Within r2SCAN+rVV10 with HSE06 band edges, a film of Ir4Si5 (001) on ZnGeAs2 (100) (remark: this method failed a lab check: a barrier's change between two metals on one substrate) is found to have an n-type Schottky barrier of 0.64 eV and a p-type Schottky barrier of 0.39 eV.
Lu on an InAlP2 (110) substrate was studied in r2SCAN with HSE06 band edges (remark: this method failed a lab check: a barrier's change between two contacts on one III–V crystal; this method failed a lab check: a barrier's change between two nitrides or other such compounds on Si or Ge), where its n-type Schottky barrier equals 0.81 eV and its p-type Schottky barrier equals 1.42 eV.
Within r2SCAN+rVV10 with HSE06 band edges, a film of TiSi2 (010) (Cmcm) on GeAsSe (001) (remark: this method failed a lab check: a barrier's change between two metals on one substrate) is found to have an n-type Schottky barrier of 0.72 eV and a p-type Schottky barrier of 1.56 eV.
a film of PtCoO2 (01-12) on AlSb (110) was studied in r2SCAN+rVV10 with HSE06 band edges (remark: this method failed a lab check: a barrier's change between two metals on one substrate), where its n-type Schottky barrier equals 0.78 eV and its p-type Schottky barrier equals 0.77 eV.
Within r2SCAN+rVV10 with HSE06 band edges, a film of AuSn4 (110) on hexagonal CdSe (10-10) (remark: this method failed a lab check: a barrier's change between two metals on one substrate) is found to have an n-type Schottky barrier of 0.17 eV and a p-type Schottky barrier of 1.29 eV.
Within r2SCAN+rVV10 with HSE06 band edges, orthorhombic perovskite-structured SrSnO3 (001) covered by Sb (0001) is found to have an n-type Schottky barrier of 0.30 eV.
Within r2SCAN with HSE06 band edges, Ta5Sb4 on a Si (110) substrate (remark: this method failed its lab check) is found to have an n-type Schottky barrier of 0.49 eV and a p-type Schottky barrier of 0.63 eV.
rutile-structured MgF2 (110) covered by Os (0001) was studied in r2SCAN+rVV10 with HSE06 band edges, where its n-type Schottky barrier equals 3.25 eV.
Cr on an O-terminated diamond (111) substrate was studied in r2SCAN with HSE06 band edges (remark: this method failed its lab check), where its n-type Schottky barrier equals 1.58 eV and its p-type Schottky barrier equals 3.71 eV.
TaNi2 on a 3C-SiC (110) substrate was studied in r2SCAN with HSE06 band edges (remark: this method failed its lab check), where its n-type Schottky barrier equals 0.69 eV and its p-type Schottky barrier equals 1.53 eV.
Be on a Cd2SeTe (001) substrate was studied in r2SCAN with HSE06 band edges (remark: this method failed a lab check: a barrier's change between two contacts on one III–V crystal; this method failed a lab check: a barrier's change between two nitrides or other such compounds on Si or Ge), where its n-type Schottky barrier equals -0.05 eV and its p-type Schottky barrier equals 1.14 eV.
Within r2SCAN+rVV10 with HSE06 band edges, fluorite-structured BaF2 (111) covered by Cu (111) is found to have an n-type Schottky barrier of 3.77 eV.
Within r2SCAN with HSE06 band edges, HfOs on 3C-SiC(110) (remark: this method failed its lab check) is found to have an n-type Schottky barrier of 0.18 eV and a p-type Schottky barrier of 2.05 eV.
MoSi2 on an AlGaN2 (000-1) substrate was studied in r2SCAN with HSE06 band edges (remark: this method failed its lab check), where its n-type Schottky barrier equals 0.72 eV and its p-type Schottky barrier equals 3.46 eV.
Within r2SCAN+rVV10 with HSE06 band edges, a film of NiAs (10-10) on HfO2 (011) (Pbca) (remark: this method failed a lab check: a barrier's change between two metals on one substrate) is found to have an n-type Schottky barrier of 2.42 eV and a p-type Schottky barrier of 3.58 eV.
ZrO2-terminated cubic perovskite-structured BaZrO3 (001) covered by Ba (110) was studied in r2SCAN+rVV10 with HSE06 band edges, where its n-type Schottky barrier equals -0.09 eV.
a film of YbIn (110) on InSb (110) was studied in r2SCAN+rVV10 with HSE06 band edges (remark: this method failed a lab check: a barrier's change between two metals on one substrate), where its n-type Schottky barrier equals -0.28 eV and its p-type Schottky barrier equals 0.36 eV.
Within r2SCAN with HSE06 band edges, RuAl on a Si (110) substrate (remark: this method failed its lab check) is found to have an n-type Schottky barrier of 0.72 eV and a p-type Schottky barrier of 0.40 eV.
monolayer ZrSe3 on Ru(10-11) was studied in r2SCAN+rVV10 with HSE06 band edges (remark: the sheet didn't stay whole; this method failed a lab check: a barrier's change between two contacts, against spectra), where its n-type Schottky barrier equals 0.138 eV and its p-type Schottky barrier equals 1.086 eV.
Au3In on Si(111) was studied in r2SCAN with HSE06 band edges (remark: this method failed its lab check), where its n-type Schottky barrier equals 0.78 eV and its p-type Schottky barrier equals 0.34 eV.
1L-MoTe2 in contact with As (01-12) was studied in r2SCAN+rVV10 with HSE06 band edges (remark: this method failed a lab check: a barrier's change between two contacts, against spectra), where its n-type Schottky barrier equals 0.673 eV and its p-type Schottky barrier equals 0.703 eV.
IrSi on a Si (100) substrate, with Bi segregated at the interface was studied in r2SCAN with HSE06 band edges (remark: this method failed its lab check), where its n-type Schottky barrier equals 0.54 eV and its p-type Schottky barrier equals 0.58 eV.
a film of Ti2AlC (0001) on CuGaSe2 (110) was studied in r2SCAN+rVV10 with HSE06 band edges (remark: this method failed a lab check: a barrier's change between two metals on one substrate), where its n-type Schottky barrier equals 0.02 eV and its p-type Schottky barrier equals 1.34 eV.
Within r2SCAN+rVV10 with HSE06 band edges, a film of PtSb (10-11) on ZnTe (110) (remark: this method failed a lab check: a barrier's change between two metals on one substrate) is found to have an n-type Schottky barrier of 1.26 eV and a p-type Schottky barrier of 0.77 eV.